Formula & Symmetry & Case & Theory & Magnetic moment [μB/atom] \\
\hline
K2NaSmCl6 & Fm-3m & - & PBEsol & 0.50 \\
BaCrPO6 & P312 & at the lattice parameters of BaMoPO6 & SCAN & 0.11 \\
Cr5Fe & Cmmm & - & EV93 & 0.36 \\
MgNi2TaO6 & R3 & - & PBEsol & 0.30 \\